monoclinic ordered Hf0.25Zr0.5Ti0.25O2 (Cm), under biaxial strain of -0.75% in the (010) plane / r2SCAN / energy difference ΔE with respect to the unstrained lattice: 1.828 meV atom⁻¹ / mean biaxial stress (tension positive): -2.672 GPa
α-beryllium oxide, [0001], [11-20] shear strain component = +3.38% / PBE / energy difference ΔE with respect to the unstrained lattice: 4.341 meV atom⁻¹ / shearing stress: 4.723 GPa
cubic ordered Mg0.75Zn0.25O (Pm-3m), uniaxially strained by +1% along [110], zero transverse strain / PBE+D3 / energy difference ΔE with respect to the unstrained lattice: 0.937 meV atom⁻¹ / stress along the uniaxial loading direction (positive for tension): 3.006 GPa
tetragonal ordered Fe2As0.5P0.5 (P4mm), under biaxial strain of +2.4% in the (001) plane / SevenNet-0 (machine-learned potential) / energy difference ΔE with respect to the unstrained lattice: 6.732 meV atom⁻¹ / mean biaxial stress (tension positive): 3.530 GPa
TiSnS3Se (P3m1), +2.4% biaxial strain in the (0001) plane / r2SCAN+rVV10 / energy difference ΔE with respect to the unstrained lattice: 12.30 meV atom⁻¹ / mean biaxial stress (tension positive): 3.592 GPa
trigonal GaSc2N3 (P-3m1), under biaxial strain of -2.25% in the (0001) plane / MACE-MPA-0 (machine-learned potential) / energy difference ΔE with respect to the unstrained lattice: 17.51 meV atom⁻¹ / mean biaxial stress (tension positive): -11.96 GPa
monoclinic ordered PbS0.875Se0.125 (P2/m), under biaxial strain of +0.75% in the (001) plane / PBEsol / energy difference ΔE with respect to the unstrained lattice: 0.698 meV atom⁻¹ / mean biaxial stress (tension positive): 0.603 GPa
orthorhombic ordered AgCl0.5Br0.5 (Imma), under biaxial strain of +3.6% in the (001) plane / PET-MAD-S 1.6 (machine-learned potential) / energy difference ΔE with respect to the unstrained lattice: 6.209 meV atom⁻¹ / mean biaxial stress (tension positive): 1.325 GPa